r2SCAN+rVV10 run on CdZn4S5 (P3m1) finished: formation energy = -0.91 eV/atom